Calculated properties

compound	symmetry	system	method	remark	result
In-Ga-Zn oxide (amorphous, 3:1:1 metal atomic ratio)	-	O atom (bonded to 3 In; 2.94 Å from the defect) at interstitial H (charge -1; as H on metal; nearest metals Zn at 1.6 Å, In at 1.9 Å, In at 3.0 Å, In at 3.4 Å and In at 3.5 Å)	LAK on r²SCAN geometries	such values missed their lab check; a learned potential made the glass; usually not the lowest form at this charge	¹⁷O QCC (C_Q) 5.22 MHz
amorphous In-Ga-Zn oxide (In:Ga:Zn = 2:1:1)	-	O atom (neighbours Ga at 1.83 Å (which has 4 O), In at 2.10 Å (6 O), In at 2.21 Å (6 O)), defect-free, quenched sample 5, 1 eV broadening, energy scale calibrated to ZnO's measured peak	r²SCAN with a full core hole	not checked against measurements; a learned potential made the glass	O K-edge XAS peak cross-section (1st of 3 peaks) 1.28 Mb; O K-edge XAS peak cross-section (peak 2 of 3) 0.67 Mb; O K-edge XANES intensity at the top of peak 3 of 3 (as a cross section) 0.51 Mb
Ti-doped 2H-MoS2 (P63/mmc) with 2% of Mo sites substituted (3.7×10²⁰ cm⁻³)	-	layered bulk, neutral dopants in a periodic supercell, undoped r2SCAN+rVV10 lattice parameters, without SOC	TASK on r²SCAN+rVV10 geometries	not checked against measurements; its carriers just fill a band of the ordered array, and might be free in a random alloy	energy shift on doping of the lowest component of the split conduction band minimum 0.022 eV; CB-edge spectral weight in the lowest split level 89 %; ΔE_C on doping, 2nd-lowest sublevel of the split edge 0.066 eV; spectral weight carried by the second-lowest level arising from the conduction-band-edge splitting 7 %
hydroxylated monoclinic HfO2(-111), with 2.3 terminal OH and 2.3 bridging OH per nm²	-	reaction O-H* + AsCl3 → O-AsCl2* + HCl (first ligand exchange), 1.31 nm² cell	r²SCAN+rVV10	this method missed its lab check on barriers; the reference surface relaxed to a lower form; the surface rearranged as it relaxed	activation energy from the adsorbed state 0.49 eV; barrier height measured from the separated reactants -0.89 eV; E(TS) − E(adsorbed products) 0.18 eV; overall activation energy (maximum energy increase from any state to any later state, including desorption) 0.71 eV
bixbyite indium(III) oxide	-	carbon-fluorine pair (CO–FO), charge 0, spin 1/2, about C1 symmetry, nucleus: In with 4 O at 2.11 to 2.23 Å and 1 C at 2.17 Å, 2.17 Å from the atom with the most spin	PBEsol on HSE06 geometries	this charge is never the stable one; the isotropic part lacks core polarization	isotropic part of the ¹¹⁵In hyperfine interaction 19.0 MHz; ¹¹⁵In dipolar hyperfine coupling T (A∥ = A_iso + 2T) 16.2 MHz
an O vacancy with added F near the interface of SiO2 on relaxed Si0.25Ge0.75(001)	-	0.0 Å into the amorphous SiO2 from interface 1	HSE06 hybrid DFT	one site in one model; its depth differs with its charge; not checked against measurements	passivation energy referenced to molecular F2 (negative = exothermic, E_F at mid-gap of Si0.25Ge0.75) -2.95 eV; passivation energy E_pass (HF in, 1/2 H2 out, negative = exothermic) at midgap Fermi level of Si0.25Ge0.75 -0.04 eV
hexagonal boron nitride	-	carbon-magnesium pair (CB–MgB), at the measured lattice, charge -1, spin 1/2, about C1 symmetry, nucleus: B with 3 N at 1.44 to 1.46 Å, 2.48 Å from the atom with the most spin	r²SCAN on HSE06 geometries	this charge is never the stable one	nuclear quadrupole coupling constant of ¹¹B 3.38 MHz; integrated spin magnetization in the atom's Voronoi volume 0.045 electrons
the aqueous equilibrium [Pb(C2H4NO2)(H2O)3]⁺ + C2H4NO2⁻ ⇌ [Pb(C2H4NO2)2] + 3 H2O	-	ligand, in any protonation state: glycinate	PBE0-D3(BJ)/SMD//B3LYP-D4 with 12 explicit outer waters	the same calculation in ωB97M-V/SMD missed its lab check; the method's mean absolute error on like measurements is 3.3 log units	log₁₀ K_bind (25 °C) 4.0
gaseous SiCl2(NiPr2)	-	name: dichloro(diisopropylamido)silicon	binary-encounter-Bethe (BEB) theory on Hartree-Fock orbitals with an ωB97M-V threshold	this method missed its lab check	maximum total electron ionization cross section σ_max 26.1 Å²
interstitial H in a TiN(001)/a-ZrO2/TiN(001) stack with an excess of 5.2 O per nm²	-	in the electrode, 2.7 Å from interface 1, 8.6×10¹³ cm⁻²	HSE06 hybrid DFT	one site in one model; only its sign was checked against measurements	electron injection barrier shift (positive = EWF increase) -0.05 eV
silanol-terminated SiO2(101) in the α-cristobalite structure, α_OH = 4.9 OH/nm² (single silanols only)	-	reaction O-Sb(NMe2)2* + H2S → O-Sb(NMe2)(SH)* + HNMe2 (co-reactant's ligand exchange; following O-H* + Sb(NMe2)3 → O-Sb(NMe2)2* + HNMe2; the grafted Sb is bonded to one O of the surface), 1.63 nm² slab cell	r²SCAN+rVV10	-	ZPE(TS) − ZPE(adsorbed state) -0.04 eV; zero-point correction to E_TS, with the separated reactants as the zero of energy 0.03 eV; zero-point correction to E_ads before reaction 0.07 eV; zero-point vibrational energy (ZPVE) correction to the reaction energy between separated reactants and separated products 0.13 eV
AlN (aluminum nitride)	-	carbon-scandium pair (CN–ScAl), charge 0, spin 1/2, about C3v symmetry, nucleus: Sc with 3 N at 2.04 to 2.05 Å and 1 C at 2.12 Å, part of the defect, 2.12 Å from the atom with the most spin	r²SCAN on HSE06 geometries	-	integrated spin magnetization in the atom's Voronoi volume 0.141 electrons
zinc-blende GaAs	F-43m	Be on Ga's site next to a vacancy of As, charge +1, spin 1/2, about Cs symmetry, nucleus: Ga with 4 As at 2.45 to 2.47 Å, 4.04 Å from the atom with the most spin	HSE06 hybrid DFT	this charge is never the stable one; the isotropic part lacks core polarization	⁶⁹Ga A-tensor eigenvalue of least magnitude 61.0 MHz; middle principal value of A(⁶⁹Ga) by magnitude 62.4 MHz; largest-magnitude principal value of the ⁶⁹Ga hyperfine tensor 76.2 MHz
TaN	P-62m	Ru migration by the interstitial mechanism	r2SCAN meta-GGA	-	QTAIM charge of Ru in the ground-state configuration -1.19 e; local magnetic moment on Ru in the most stable configuration 0 μ_B; relaxation volume in the lowest-energy state 21.4 Å^3; closest Ru-Ta contact in the lowest-energy structure 2.21 Å; closest Ru-N contact in the lowest-energy structure 2.24 Å
In-Ga-Zn oxide (amorphous, 2:1:2 metal atomic ratio)	-	O atom (bonded to 1 In and 2 Ga; 2.78 Å from the defect) at an O vacancy holding one H (charge +1; as H on metal; the missing O was bonded to 2 Ga and 1 Zn; nearest metals Ga at 1.7 Å, Zn at 2.1 Å, Ga at 2.8 Å, Zn at 2.9 Å and In at 3.4 Å)	r2SCAN meta-GGA	such values missed their lab check; a learned potential made the glass; includes a lasting rearrangement of the glass	¹⁷O QCC (C_Q) 5.86 MHz; EFG tensor asymmetry 0.38
interstitial hydrogen in amorphous indium tungsten zinc oxide (In:W:Zn = 3:1:2)	-	q = +1, O–H group with O–In = 2.22, 2.32 Å, O–W = 2.32 Å, H···O = 2.11 Å to the next O	r2SCAN meta-GGA	a learned potential made the glass; this method's wavenumbers just missed their lab check	harmonic wavenumber of the O–H stretching mode 3706 cm^-1; O–H bond distance 0.968 Å; net atomic charge of H from Bader analysis 0.60 e
interstitial Hf in amorphous Ta4N5	-	atom relaxed after insertion at the largest voids, unweighted mean over sites	r2SCAN meta-GGA	this method missed its lab check; a learned potential made the glass; an estimate, as the glass settled further at some sites; some hops don't start from their lowest state; some hops end in hardly any well; single hops understate the barrier to diffusion	saddle-point solution energy of the lowest-barrier hop vs. bulk Hf 0.61 eV
the gas-phase abstraction WO2Cl2 + GeH3 → WO2Cl + GeH3Cl	-	-	ωB97X-D3(BJ)	-	entropy of activation at 298 K and 1 bar (doublet pathway, from separated reactants) -147.8 J/(mol K); zero-point energy correction to the activation enthalpy from separated reactants (doublet pathway) 7.8 kJ mol⁻¹
Si-N bond cleavage in Si(NH2)F2-N(SiH3)2 (silicon nitride cluster model) by HO2⁻ in water, O-O bond of HO2⁻ retained	-	associative pathway, 3 additional explicit waters, etchant concentration 1 mol/L	ωB97M-V/C-PCM//B3LYP-D4	this method missed its lab check; the vibrations don't confirm a saddle	free-energy change at 25 °C on going from the isolated reactants to the third transition state (formation of the Si-O bond) 1.4 kJ mol⁻¹
a-InGaO (In:Ga = 1:1)	-	14 O atoms (those within 4 Å of the defect) at an O vacancy holding one H (charge +1; as H on metal; the missing O was bonded to 1 In and 2 Ga; nearest metals Ga at 1.9 Å, In at 2.2 Å, Ga at 2.4 Å, Ga at 2.9 Å and Ga at 3.5 Å)	r2SCAN meta-GGA	not checked against measurements; a learned potential made the glass; without the cell's charged background, about 0.2 eV higher per unit of positive charge	mean O 1s binding energy shift in the initial-state approximation, relative to the same atoms without the defect 0.23 eV
a Ga vacancy near the interface of HfO2 on GaN(0001)	-	6.1 Å into the GaN from interface 1, the Ga face, (0001), of GaN against HfO2, at a site bonded to 4 N	HISS	one site in one model; the same calculation in HSE06 missed its lab check	energy of the 0/-1 transition level relative to the valence-band edge of GaN 1.81 eV
Ti3SiC2 (titanium silicocarbide)	P6_3/mmc, #194	interstitial hydrogen (H_i), another low-energy site, H coordinated by 3 Ti, 3 Si and 1 C, 2.03 Å from the nearest ideal Si site	r2SCAN meta-GGA	rough, from a coarse k-mesh	Ω_rel 0.8 Å^3
SiHF* dissociation to SiF* + H* at the (111) surface of platinum	-	-	harmonic transition-state theory on rev-vdW-DF2	this method missed its lab check on barriers; the saddle is mainly another motion than the bond's breaking	log10(k_1/s⁻¹), forward step, T = 200 °C 12.0; log10(k_1/s⁻¹), forward step, T = 300 °C 12.1; log10(k_1/s⁻¹), forward step, T = 400 °C 12.2; 300 °C reverse rate constant per site at unit coverages, log10(k/s⁻¹) 4.2
BAs (space group F-43m) doped with Se to 1.1×10²¹ cm⁻³ (3.12% substitution of As)	-	neutral dopants on a regular lattice, r2SCAN cell of the dopant-free crystal, SOC off	r2SCAN meta-GGA	the same calculation in HSE06 missed its lab check	calculated bandgap shift upon doping, measured between the host-like band edges -0.022 eV
HCO on Ru(0001) with 1.3 hfac nm⁻² preadsorbed	-	1.59 nm² cell, hfac: hexafluoroacetylacetonate	r²SCAN+rVV10//rev-vdW-DF2	the same calculation in rev-vdW-DF2 missed its lab check on clean surfaces; an adsorbed state may be short-lived; the clean surface's cell may differ in width	ΔΔE_ads vs. clean surface (positive = weaker binding) 0.00 eV
V_Si near the nitrided SiO2/4H-SiC interface on the polar faces	-	1.3 Å into the 4H-SiC from interface 2, the C face, (000-1), of 4H-SiC against nitrided SiO2, at a site bonded to 2 C + 2 N	HSE06 hybrid DFT	one site in one model; a metastable level; the defect moves or rebonds away from this site; includes a wider rearrangement of the stack; not converged with the cell's size; this method missed its lab check; includes rebonding	vertical (0 → +1) level relative to the valence band maximum of 4H-SiC 0.04 eV; lattice relaxation energy following the vertical 0 → +1 transition 1.49 eV; ΔQ (+1/0) 13.7 amu^½ Å
gaseous Zn(OiPr)	-	name: isopropoxozinc	G0W0@ωB97X-D3(BJ)//ωB97X-D3(BJ)	not checked against measurements	binding energy of occupied level 1 counted down from the HOMO, degenerate levels counted once 8.3 eV; binding energy of occupied level 2 counted down from the HOMO, degenerate levels counted once 9.5 eV; binding energy of occupied level 3 counted down from the HOMO, degenerate levels counted once 9.8 eV; binding energy of occupied level 4 counted down from the HOMO, degenerate levels counted once 10.4 eV; binding energy of occupied level 5 counted down from the HOMO, degenerate levels counted once 12.6 eV; binding energy of occupied level 6 counted down from the HOMO, degenerate levels counted once 13.3 eV
InP (indium(III) phosphide)	-	gallium-for-phosphorus substitution (GaP), charge +3, spin 1/2, about Cs symmetry, nucleus: P with 4 In at 2.56 to 2.59 Å, 3.21 Å from the atom with the most spin, mean of 2 alike	DD-PBE0 on HSE06 geometries	this charge is never the stable one; the isotropic part lacks core polarization	A_iso(³¹P) 111 MHz; anisotropic part of the ³¹P hyperfine tensor, (A∥ − a_iso)/2 27.8 MHz
tetragonal BTO	-	cerium-for-barium substitution (CeBa)	HSE06 hybrid DFT	the perfect host is probably unstable at 0 K; not checked against measurements	ZPL position for electron capture by a center of charge +2 1.78 eV; lattice reorganization energy λ (e⁻ capture, initial q = +2) 1.38 eV; mean phonon energy E_ph for capture of an electron by the +2 charge state 63 meV; lower-bound Huang-Rhys factor for capture of an electron by the defect with charge +2 21.9; classical barrier for electron capture by multiphonon emission at a center of charge +2 0.03 eV
wurtzite GaN	P63mc	Al on Ga's site next to a vacancy of Ga, net spin 1 μB at charge -2 and 0 μB at charge -3	DD-r²SCAN	from an extrapolated curve; such barriers missed their lab check, and real ones can be far lower	classical hole capture barrier at charge -3 from the configuration coordinate diagram 1.91 eV
TiN (titanium mononitride)	Fm-3m, #225	ordered alloy with Al substituting for 1 of 8 Ti atoms, neutral Ti7AlN8 cell of symmetry Fm-3m, in tension along [100], other stresses relaxed	DFT (PBEsol)	not checked against measurements; earlier instabilities weren't tested; the pure host has one before its peak	tensile σ_ideal (first true-stress peak) 34.5 GPa; critical engineering strain ε_c at peak tensile stress 15 %; relative change in theoretical tensile strength σ_th vs. the pure host -2.8 %
one Sc atom replacing an Ni atom in the topmost plane of the spin-polarized, ferromagnetic Ni(111) surface	-	-	BEEF-vdW on rescaled rev-vdW-DF2 geometries	the same calculation in rev-vdW-DF2 missed its lab check on pure metals	incorporation energy of Sc in place of Ni with respect to crystalline Sc and ferromagnetic crystalline Ni -1.72 eV; energy of the impurity at this site relative to the same kind of site 4.0 Å deep (negative means more stable here) -0.70 eV